DFT results

Ba$_{4}$Ti$_{3}$O$_{10}$ in Cmce, at 9 gigapascals / PET-OMat-S (machine-learned potential) / volume 13.4 Å³ per atom
YOBiS2 in P4/nmm / PBE+D3(BJ) / shear modulus (Hill average) 32.07 GPa / Young's modulus (Hill average) 83.71 GPa / elastic constant C11 154.2 GPa / elastic constant C12 63.85 GPa / elastic constant C13 36.10 GPa / elastic constant C33 93.86 GPa
ilmenite-type SnMnO$_{3}$ / r²SCAN+rVV10 / largest spin moment on one atom 4.512 μB
TaTi$_{3}$Si$_{4}$ in Pmmm / DFT (r2SCAN) / volume 14.8 Å³ per atom
C15 SrIr$_{2}$ / DFT-LDA / density of states within about 0.2 eV of the Fermi level 1.014 states/eV per atom
PtPd4 in R-3m, -1% uniaxial strain along [0001] / DFT (r2SCAN) / density of states within about 0.2 eV of the Fermi level 1.842 states/eV per atom
TaC in P6$_{3}$mc / PET-OMat-S (machine-learned potential) / formation energy -0.10 eV per atom [measured: TaC (cubic, Fm-3m): formation enthalpy -143.1 kJ/mol, or -0.7416 eV/atom (298 K)]
ZrMoS$_{4}$ in P-6m2 / PBE+D3(BJ) / lattice constant a 3.336 Å / lattice constant c 12.02 Å / density 4.521 g/cm³ / mean distance to the nearest neighbour 2.484 Å
W3Ag in P2/m, -3% uniaxial strain along [010] / DFT (PBE) / volume 16.4 Å³ per atom
InGa$_{2}$AlO$_{6}$ in Cm, -2% uniaxial deformation along [100] / DFT (PBE) / volume 11.4 Å³ per atom
CoPt$_{2}$NiAl$_{4}$ in Amm2, +4.5% biaxial (001) strain at constant perpendicular cell length / DFT (PBEsol) / mean distance to the nearest neighbour 2.539 Å / shortest distance from Al to its first shell of neighbours 2.509 Å / longest distance from Al to its first shell of neighbours 3.200 Å
InSbSe$_{2}$Te in R3m / PBE+D3(BJ) / elastic constant C44 14.31 GPa / Poisson's ratio (Hill average) 0.298
Li$_{3}$Al$_{2}$Bi$_{2}$ in C2/m, (100) in-plane biaxial strain of -1.6% / DFT (PBEsol) / density of states within about 0.2 eV of the Fermi level 0.225 states/eV per atom / mean in-plane stress, positive in tension -0.862 GPa
PdPt$_{3}$SiGe$_{3}$ in Pm, (010) in-plane biaxial strain of +0.8% / DFT (PBE) / computed band gap 0.00 eV
Co$_{2}$RhNiP$_{2}$ in P-62m, at 10 gigapascals / vdW-DF-cx / largest spin moment on one atom 0.000 μB
Zn$_{4}$SSe$_{3}$ in R3m / PW91 / volume 23.1 Å³ per atom